Relaxed structures from a DFT study of Na on Ga's site at the threading edge (a-type) dislocation in GaN (P63mc)

They can include metastable forms and reference structures, such as a clean host or a free molecule. Learned potentials proposed many of the starting structures, and made any amorphous part.

The defect in the dipole's cell (Ga339N340Na, charge -2), relaxed in r2SCAN:
680
Lattice="27.1075 0 -0.0001 1.6682 27.6389 -0.0003 0 0 10.3674" pbc="T T T"
Ga 19.455 0.185 0.006
Ga 22.81 0.194 0.003
Ga 16.066 0.334 0.006
Ga 26.215 0.362 0.005
Ga 2.517 0.544 0.005
Ga 12.675 0.52 0.003
Ga 5.918 0.697 0.004
Ga 9.284 0.689 0.003
Ga 17.824 2.946 0.002
Ga 21.137 2.898 0.002
Ga 24.46 2.95 0.002
Ga 0.726 3.099 0.003
Ga 14.469 3.093 0.002
Ga 4.144 3.294 0.003
Ga 11.066 3.296 0.001
Ga 7.608 3.464 0.004
Ga 19.523 5.638 -0.001
Ga 22.773 5.635 -0.001
Ga 18.034 8.436 -0.001
Ga 24.295 8.416 -0.001
Ga 27.402 8.535 0.001
Ga 14.946 8.57 0
Ga 3.324 8.745 0.001
Ga 11.936 8.778 0
Ga 6.099 14.627 0
Ga 9.169 14.64 0
Ga 4.55 17.352 0.001
Ga 7.633 17.416 0.002
Ga 10.719 17.378 0.001
Ga 24.027 19.619 0.008
Ga 26.955 19.89 -0.001
Ga 2.924 20.064 0.002
Ga 12.332 20.109 0
Ga 6.054 20.159 0.003
Ga 9.2 20.174 0.002
Ga 24.856 22.475 0.037
Ga 28.175 22.695 0.012
Ga 4.351 22.844 0.001
Ga 7.61 22.91 0.001
Ga 10.859 22.891 -0.001
Ga 22.809 25.041 0.016
Ga 19.32 25.229 0.02
Ga 26.265 25.255 0.015
Ga 2.565 25.446 0.004
Ga 15.937 25.393 0.002
Ga 5.931 25.588 0.002
Ga 9.256 25.63 0.002
Ga 12.579 25.56 0
Ga 21.274 19.251 0.085
Ga 20.48 22.533 0.079
N 18.031 8.442 1.948
N 21.16 8.385 1.948
N 24.296 8.418 1.948
N 27.407 8.544 1.948
N 14.939 8.584 1.948
N 3.333 8.762 1.942
N 11.925 8.8 1.94
N 6.154 9.167 1.895
N 9.111 9.19 1.892
N 19.638 11.192 1.936
N 22.703 11.171 1.935
N 16.604 11.331 1.939
N 25.756 11.273 1.938
N 1.651 11.486 1.94
N 13.614 11.545 1.94
N 4.582 11.796 1.927
N 10.683 11.827 1.926
N 7.631 11.932 1.922
N 21.174 13.934 1.918
N 24.205 13.991 1.922
N 18.166 14.069 1.926
N 27.196 14.209 1.933
N 15.192 14.302 1.935
N 3.053 14.483 1.936
N 12.218 14.529 1.936
N 6.094 14.64 1.936
N 9.174 14.653 1.936
N 22.678 16.678 1.896
N 19.702 16.774 1.9
N 25.66 16.907 1.925
N 16.759 17.056 1.925
N 1.512 17.197 1.936
N 13.767 17.261 1.937
N 4.551 17.361 1.941
N 7.635 17.423 1.943
N 10.721 17.389 1.942
N 21.243 19.515 1.879
N 24.08 19.556 1.867
N 18.4 19.801 1.906
N 26.994 19.907 1.932
N 15.397 19.987 1.933
N 2.944 20.067 1.943
N 12.321 20.115 1.944
N 6.061 20.159 1.948
N 9.198 20.175 1.948
N 20.554 22.47 1.917
N 24.983 22.547 1.92
N 17.355 22.602 1.947
N 19.452 0.167 1.973
N 22.806 0.178 1.971
N 16.061 0.312 1.971
N 26.227 0.348 1.968
N 2.523 0.518 1.968
N 12.671 0.495 1.969
N 5.92 0.679 1.973
N 9.281 0.673 1.973
N 17.822 2.929 1.967
N 21.135 2.886 1.965
N 24.459 2.932 1.966
N 0.733 3.077 1.967
N 14.465 3.071 1.967
N 4.148 3.265 1.972
N 11.064 3.268 1.972
N 7.608 3.457 1.985
N 19.52 5.632 1.96
N 22.774 5.626 1.959
N 16.256 5.715 1.962
N 26.051 5.699 1.962
N 2.273 5.857 1.966
N 12.945 5.878 1.966
N 5.69 6.126 1.978
N 9.538 6.151 1.977
N 28.208 22.687 1.962
N 4.364 22.832 1.956
N 14.095 22.781 1.951
N 7.612 22.9 1.957
N 10.852 22.883 1.955
N 22.791 25.013 1.982
N 19.313 25.206 1.983
N 26.302 25.272 1.971
N 2.581 25.426 1.963
N 15.926 25.373 1.964
N 12.573 25.544 1.963
N 5.936 25.57 1.964
N 9.255 25.615 1.965
Na 22.789 21.464 2.367
Ga 22.7 18.529 2.523
Ga 19.767 18.615 2.538
Ga 19.473 2.012 2.596
Ga 22.8 2.022 2.595
Ga 16.115 2.144 2.598
Ga 26.179 2.172 2.597
Ga 2.473 2.349 2.599
Ga 12.728 2.332 2.599
Ga 5.904 2.532 2.602
Ga 9.308 2.529 2.602
Ga 21.145 4.724 2.595
Ga 17.87 4.768 2.594
Ga 24.426 4.77 2.594
Ga 0.643 4.905 2.596
Ga 14.563 4.904 2.595
Ga 4.034 5.096 2.602
Ga 11.182 5.104 2.6
Ga 7.604 5.318 2.639
Ga 19.578 7.471 2.594
Ga 22.738 7.466 2.594
Ga 25.893 7.536 2.595
Ga 16.437 7.553 2.595
Ga 1.904 7.678 2.598
Ga 13.341 7.699 2.596
Ga 4.927 7.887 2.599
Ga 10.335 7.908 2.597
Ga 21.167 10.222 2.589
Ga 18.083 10.281 2.591
Ga 24.258 10.257 2.591
Ga 15.042 10.427 2.592
Ga 27.32 10.384 2.593
Ga 3.219 10.602 2.592
Ga 12.05 10.64 2.591
Ga 6.136 10.96 2.592
Ga 9.134 10.977 2.591
Ga 19.641 13.023 2.582
Ga 22.706 13.003 2.58
Ga 25.755 13.11 2.585
Ga 16.618 13.172 2.585
Ga 1.645 13.329 2.589
Ga 13.637 13.392 2.588
Ga 4.609 13.611 2.593
Ga 10.667 13.639 2.593
Ga 7.636 13.731 2.594
Ga 21.176 15.757 2.564
Ga 24.223 15.823 2.565
Ga 18.164 15.904 2.571
Ga 27.204 16.053 2.584
Ga 15.207 16.151 2.583
Ga 3.066 16.316 2.591
Ga 12.214 16.358 2.591
Ga 6.103 16.46 2.594
Ga 9.17 16.473 2.594
Ga 25.571 18.772 2.564
Ga 16.853 18.908 2.575
Ga 1.44 19.041 2.587
Ga 13.831 19.099 2.587
Ga 4.515 19.192 2.592
Ga 10.747 19.22 2.592
Ga 7.63 19.252 2.593
Ga 18.975 21.579 2.599
Ga 26.553 21.716 2.564
Ga 15.688 21.808 2.582
Ga 2.752 21.892 2.585
Ga 12.451 21.945 2.586
Ga 5.998 21.989 2.59
Ga 9.226 22.007 2.59
Ga 20.993 24.185 2.609
Ga 24.63 24.258 2.581
Ga 17.581 24.418 2.585
Ga 28.022 24.503 2.582
Ga 14.215 24.61 2.587
Ga 4.282 24.661 2.589
Ga 7.602 24.734 2.591
Ga 10.899 24.718 2.591
Ga 22.798 26.885 2.589
Ga 19.395 27.022 2.606
Ga 26.221 27.076 2.597
Ga 16 27.202 2.595
Ga 2.519 27.25 2.595
Ga 5.914 27.408 2.595
Ga 12.614 27.384 2.594
Ga 9.266 27.459 2.595
Ga 7.638 8.447 2.722
N 22.666 18.448 4.446
N 16.444 7.547 4.54
N 19.58 7.47 4.541
N 22.737 7.467 4.541
N 25.888 7.536 4.54
N 1.887 7.67 4.537
N 13.361 7.684 4.536
N 4.894 7.863 4.528
N 10.372 7.88 4.526
N 7.641 8.155 4.515
N 21.166 10.209 4.532
N 24.263 10.243 4.532
N 18.077 10.264 4.533
N 15.033 10.404 4.534
N 27.329 10.367 4.533
N 3.228 10.584 4.532
N 12.041 10.617 4.531
N 6.152 10.916 4.51
N 9.121 10.934 4.509
N 19.631 12.998 4.519
N 22.711 12.98 4.518
N 16.598 13.142 4.525
N 25.771 13.087 4.523
N 1.657 13.313 4.531
N 13.617 13.363 4.531
N 4.625 13.585 4.526
N 10.65 13.613 4.525
N 7.637 13.708 4.522
N 21.168 15.719 4.496
N 24.237 15.789 4.498
N 18.135 15.861 4.507
N 15.185 16.117 4.526
N 27.198 16.051 4.525
N 3.075 16.295 4.531
N 12.198 16.335 4.531
N 6.107 16.444 4.532
N 9.164 16.456 4.532
N 19.703 18.529 4.458
N 25.515 18.794 4.514
N 16.831 18.862 4.515
N 1.426 19.023 4.533
N 13.821 19.079 4.533
N 4.512 19.182 4.539
N 7.628 19.245 4.54
N 10.742 19.209 4.538
N 18.975 21.524 4.539
N 26.535 21.725 4.549
N 15.696 21.806 4.545
N 2.74 21.898 4.548
N 12.453 21.948 4.546
N 5.995 21.996 4.548
N 9.226 22.012 4.548
N 19.469 2.041 4.561
N 22.808 2.061 4.559
N 16.118 2.161 4.561
N 26.181 2.205 4.559
N 2.476 2.385 4.562
N 12.727 2.36 4.563
N 5.907 2.558 4.572
N 9.306 2.552 4.572
N 21.145 4.741 4.553
N 17.871 4.785 4.553
N 24.427 4.793 4.553
N 0.639 4.929 4.555
N 14.569 4.919 4.555
N 4.032 5.124 4.564
N 11.187 5.127 4.564
N 7.609 5.329 4.597
N 21.101 24.207 4.582
N 17.598 24.44 4.554
N 24.603 24.357 4.561
N 28.026 24.541 4.552
N 14.217 24.632 4.553
N 4.286 24.685 4.554
N 10.899 24.735 4.554
N 7.604 24.753 4.554
N 19.411 27.019 4.573
N 22.806 26.956 4.563
N 26.222 27.113 4.564
N 16.001 27.229 4.561
N 2.524 27.288 4.559
N 5.919 27.437 4.561
N 12.611 27.41 4.561
N 9.267 27.482 4.561
N 23.044 21.507 4.926
Ga 22.69 16.676 5.149
Ga 23.901 19.724 5.144
Ga 19.456 0.181 5.188
Ga 22.815 0.206 5.187
Ga 16.082 0.307 5.188
Ga 26.216 0.364 5.189
Ga 2.517 0.543 5.188
Ga 12.681 0.513 5.187
Ga 5.918 0.696 5.187
Ga 9.285 0.688 5.187
Ga 17.824 2.943 5.186
Ga 21.137 2.898 5.185
Ga 24.461 2.954 5.185
Ga 0.727 3.1 5.187
Ga 14.473 3.084 5.185
Ga 4.145 3.294 5.186
Ga 11.068 3.293 5.185
Ga 7.609 3.463 5.187
Ga 19.523 5.638 5.183
Ga 22.773 5.635 5.183
Ga 16.263 5.72 5.181
Ga 26.046 5.712 5.182
Ga 2.263 5.87 5.179
Ga 12.957 5.882 5.177
Ga 5.689 6.151 5.176
Ga 9.536 6.175 5.173
Ga 18.034 8.435 5.183
Ga 21.161 8.383 5.182
Ga 24.295 8.417 5.183
Ga 27.402 8.538 5.185
Ga 14.946 8.569 5.184
Ga 3.323 8.747 5.185
Ga 11.936 8.776 5.184
Ga 6.186 9.113 5.165
Ga 9.083 9.134 5.163
Ga 19.636 11.183 5.179
Ga 22.707 11.167 5.178
Ga 16.597 11.315 5.181
Ga 25.761 11.268 5.181
Ga 1.655 11.478 5.182
Ga 13.607 11.524 5.181
Ga 4.6 11.773 5.18
Ga 10.666 11.8 5.179
Ga 7.631 11.91 5.179
Ga 21.177 13.927 5.17
Ga 18.156 14.05 5.173
Ga 24.213 13.992 5.172
Ga 27.194 14.22 5.176
Ga 15.18 14.281 5.177
Ga 3.062 14.471 5.182
Ga 12.204 14.509 5.182
Ga 6.097 14.628 5.184
Ga 9.167 14.64 5.183
Ga 19.692 16.737 5.161
Ga 16.755 17.036 5.17
Ga 25.617 16.966 5.158
Ga 1.499 17.192 5.18
Ga 13.764 17.245 5.18
Ga 4.544 17.353 5.185
Ga 7.63 17.417 5.186
Ga 10.716 17.379 5.185
Ga 18.427 19.776 5.155
Ga 26.913 19.906 5.17
Ga 15.422 19.974 5.174
Ga 2.905 20.064 5.183
Ga 12.33 20.11 5.183
Ga 6.046 20.158 5.186
Ga 9.196 20.174 5.186
Ga 24.729 22.5 5.169
Ga 17.461 22.583 5.169
Ga 28.132 22.696 5.167
Ga 4.336 22.842 5.182
Ga 14.126 22.785 5.179
Ga 7.605 22.909 5.184
Ga 10.86 22.89 5.183
Ga 19.383 25.132 5.196
Ga 22.828 25.082 5.184
Ga 26.269 25.258 5.184
Ga 2.562 25.443 5.184
Ga 15.957 25.375 5.183
Ga 5.929 25.586 5.185
Ga 9.257 25.629 5.185
Ga 12.584 25.557 5.183
Ga 21.215 19.254 5.267
Ga 21.265 22.352 5.362
N 21.136 2.884 7.149
N 24.46 2.931 7.15
N 19.52 5.631 7.143
N 22.774 5.625 7.143
N 16.256 5.714 7.146
N 26.051 5.699 7.145
N 12.946 5.877 7.15
N 18.031 8.442 7.132
N 21.16 8.385 7.132
N 24.296 8.419 7.132
N 27.407 8.545 7.132
N 14.939 8.584 7.132
N 3.332 8.764 7.125
N 11.925 8.799 7.123
N 6.153 9.168 7.078
N 9.111 9.19 7.075
N 19.639 11.192 7.12
N 22.704 11.171 7.119
N 16.604 11.331 7.123
N 25.755 11.274 7.121
N 1.649 11.49 7.123
N 13.614 11.545 7.124
N 4.581 11.797 7.111
N 10.683 11.827 7.11
N 7.63 11.932 7.106
N 21.177 13.936 7.101
N 24.205 13.993 7.105
N 18.166 14.067 7.11
N 27.189 14.219 7.116
N 15.193 14.303 7.12
N 3.051 14.485 7.12
N 12.218 14.529 7.12
N 6.092 14.64 7.119
N 9.174 14.653 7.119
N 22.688 16.68 7.069
N 19.702 16.769 7.087
N 25.64 16.928 7.093
N 16.761 17.058 7.112
N 1.505 17.2 7.12
N 13.768 17.261 7.12
N 4.547 17.361 7.125
N 7.633 17.423 7.127
N 10.721 17.389 7.125
N 21.24 19.496 7.066
N 24.057 19.599 7.071
N 18.409 19.8 7.093
N 26.985 19.908 7.108
N 15.401 19.987 7.116
N 2.938 20.069 7.125
N 12.322 20.115 7.128
N 6.059 20.159 7.131
N 9.198 20.175 7.131
N 24.94 22.507 7.138
N 17.388 22.601 7.129
N 28.209 22.698 7.124
N 4.362 22.834 7.137
N 14.105 22.78 7.136
N 7.612 22.9 7.14
N 10.855 22.882 7.139
N 26.287 25.24 7.149
N 2.579 25.425 7.146
N 15.931 25.369 7.146
N 12.575 25.543 7.147
N 5.935 25.569 7.147
N 9.256 25.614 7.148
N 19.455 0.165 7.157
N 22.809 0.176 7.156
N 16.064 0.307 7.153
N 26.222 0.336 7.152
N 2.522 0.516 7.151
N 12.673 0.493 7.152
N 5.92 0.678 7.156
N 9.282 0.672 7.157
N 17.823 2.928 7.151
N 0.73 3.073 7.151
N 14.466 3.069 7.151
N 4.147 3.264 7.155
N 11.064 3.267 7.155
N 7.608 3.457 7.169
N 2.272 5.856 7.15
N 5.689 6.127 7.162
N 9.538 6.15 7.161
N 20.717 22.421 7.17
N 22.807 25.026 7.164
N 19.325 25.187 7.157
Ga 21.179 15.756 7.747
Ga 22.659 18.493 7.721
Ga 19.76 18.61 7.729
Ga 19.042 21.594 7.675
Ga 15.707 21.808 7.748
Ga 19.473 2.011 7.78
Ga 22.802 2.021 7.78
Ga 16.116 2.141 7.779
Ga 26.176 2.165 7.781
Ga 2.473 2.348 7.783
Ga 12.729 2.331 7.781
Ga 5.904 2.532 7.786
Ga 9.308 2.528 7.785
Ga 21.145 4.723 7.778
Ga 17.871 4.768 7.778
Ga 24.426 4.769 7.779
Ga 0.642 4.903 7.78
Ga 14.563 4.903 7.778
Ga 4.034 5.095 7.785
Ga 11.183 5.103 7.783
Ga 7.604 5.318 7.822
Ga 19.579 7.471 7.777
Ga 22.738 7.465 7.777
Ga 25.893 7.536 7.779
Ga 16.437 7.553 7.779
Ga 1.903 7.678 7.781
Ga 13.341 7.699 7.78
Ga 4.926 7.887 7.782
Ga 10.335 7.908 7.78
Ga 21.167 10.222 7.773
Ga 18.084 10.281 7.775
Ga 24.258 10.256 7.774
Ga 15.042 10.427 7.776
Ga 27.32 10.385 7.777
Ga 3.217 10.604 7.776
Ga 12.051 10.641 7.774
Ga 6.135 10.96 7.776
Ga 9.134 10.978 7.775
Ga 19.642 13.024 7.766
Ga 22.706 13.002 7.764
Ga 25.754 13.109 7.768
Ga 16.618 13.171 7.769
Ga 1.64 13.334 7.772
Ga 13.638 13.392 7.772
Ga 4.607 13.611 7.777
Ga 10.666 13.639 7.776
Ga 7.635 13.732 7.777
Ga 24.223 15.818 7.754
Ga 18.163 15.901 7.756
Ga 27.193 16.06 7.765
Ga 15.208 16.153 7.766
Ga 3.062 16.316 7.775
Ga 12.214 16.359 7.774
Ga 6.101 16.461 7.778
Ga 9.169 16.473 7.777
Ga 25.597 18.753 7.757
Ga 16.859 18.914 7.757
Ga 1.443 19.039 7.772
Ga 13.834 19.1 7.769
Ga 4.514 19.193 7.776
Ga 10.748 19.22 7.775
Ga 7.63 19.253 7.776
Ga 23.62 21.286 7.838
Ga 26.652 21.714 7.769
Ga 2.761 21.893 7.769
Ga 12.457 21.945 7.768
Ga 5.999 21.99 7.773
Ga 9.228 22.007 7.773
Ga 21.002 24.185 7.773
Ga 24.615 24.299 7.791
Ga 17.588 24.418 7.76
Ga 28.029 24.509 7.775
Ga 14.218 24.61 7.769
Ga 4.284 24.661 7.774
Ga 7.602 24.734 7.775
Ga 10.9 24.717 7.774
Ga 22.798 26.891 7.782
Ga 19.396 27.013 7.771
Ga 26.217 27.063 7.78
Ga 2.52 27.25 7.779
Ga 16.002 27.2 7.775
Ga 5.915 27.407 7.779
Ga 12.615 27.383 7.777
Ga 9.266 27.458 7.778
Ga 7.638 8.448 7.905
N 22.703 18.423 9.623
N 19.47 2.044 9.745
N 22.805 2.053 9.744
N 16.112 2.177 9.742
N 26.179 2.203 9.742
N 2.476 2.385 9.746
N 12.724 2.366 9.746
N 21.146 4.741 9.736
N 17.872 4.787 9.737
N 24.426 4.79 9.736
N 0.639 4.928 9.738
N 14.567 4.925 9.738
N 4.032 5.123 9.748
N 11.186 5.129 9.748
N 16.445 7.548 9.724
N 19.58 7.471 9.725
N 22.737 7.466 9.725
N 25.888 7.534 9.724
N 1.888 7.668 9.72
N 13.361 7.687 9.719
N 4.895 7.862 9.711
N 10.373 7.881 9.709
N 7.642 8.155 9.699
N 21.165 10.209 9.715
N 24.263 10.242 9.716
N 18.077 10.265 9.716
N 15.035 10.406 9.718
N 27.33 10.364 9.717
N 3.231 10.581 9.715
N 12.042 10.619 9.714
N 6.154 10.915 9.694
N 9.122 10.935 9.692
N 19.631 13 9.703
N 22.711 12.978 9.702
N 16.601 13.146 9.709
N 25.775 13.081 9.706
N 1.665 13.304 9.712
N 13.62 13.366 9.714
N 4.628 13.583 9.709
N 10.652 13.613 9.709
N 7.638 13.708 9.706
N 21.173 15.72 9.678
N 24.248 15.78 9.684
N 18.144 15.871 9.691
N 27.219 16.027 9.703
N 15.192 16.124 9.71
N 3.085 16.289 9.714
N 12.201 16.336 9.714
N 6.112 16.442 9.715
N 9.167 16.456 9.715
N 19.732 18.557 9.652
N 25.608 18.725 9.675
N 16.851 18.882 9.7
N 1.461 19.013 9.714
N 13.827 19.08 9.716
N 4.525 19.18 9.721
N 7.634 19.244 9.723
N 10.745 19.208 9.722
N 23.45 21.342 9.704
N 18.946 21.583 9.68
N 26.641 21.707 9.718
N 15.684 21.807 9.718
N 2.769 21.899 9.729
N 12.451 21.948 9.728
N 6.005 21.996 9.731
N 9.229 22.012 9.731
N 20.999 24.266 9.745
N 24.6 24.346 9.744
N 17.574 24.46 9.738
N 28.031 24.539 9.74
N 14.21 24.634 9.735
N 4.29 24.687 9.738
N 10.898 24.735 9.737
N 7.605 24.754 9.738
N 19.391 27.065 9.743
N 26.221 27.107 9.743
N 15.993 27.241 9.742
N 2.525 27.289 9.742
N 5.92 27.438 9.744
N 12.609 27.413 9.744
N 9.267 27.483 9.745
N 5.907 2.558 9.755
N 9.305 2.553 9.755
N 7.608 5.329 9.781
N 22.794 26.932 9.755
Ga 6.187 9.112 10.349
Ga 9.084 9.135 10.347
Ga 19.703 16.748 10.344
Ga 22.702 16.662 10.35
Ga 16.263 5.722 10.365
Ga 26.045 5.71 10.365
Ga 2.263 5.868 10.362
Ga 12.955 5.885 10.36
Ga 5.689 6.15 10.359
Ga 9.535 6.177 10.357
Ga 21.161 8.383 10.366
Ga 19.636 11.185 10.363
Ga 22.707 11.166 10.363
Ga 16.598 11.317 10.364
Ga 25.763 11.264 10.365
Ga 1.658 11.473 10.365
Ga 13.608 11.526 10.364
Ga 4.601 11.771 10.363
Ga 10.667 11.801 10.363
Ga 7.632 11.91 10.362
Ga 21.178 13.928 10.355
Ga 24.217 13.984 10.358
Ga 18.16 14.056 10.357
Ga 27.203 14.206 10.361
Ga 15.183 14.285 10.36
Ga 3.066 14.467 10.366
Ga 12.206 14.51 10.366
Ga 25.648 16.93 10.362
Ga 16.762 17.044 10.353
Ga 1.509 17.184 10.363
Ga 13.766 17.245 10.364
Ga 18.446 19.781 10.352
Ga 15.423 19.974 10.362
Ga 17.376 22.613 10.362
Ga 14.113 22.789 10.363
